Simulation summary

compound & method & remark & standard deviation over samples of the +2/0 transition level, between each charge's most stable site [eV] \\
\hline
V_O in a-In-Zn-O (In:Zn = 1:2) & HSE06 (relaxed in HSE06) & a learned potential made the glass; not checked against measurements; the RPA puts such levels lower in energy; some of its traps are shallow in r2SCAN, and may ionise in a larger cell & 0.11 \\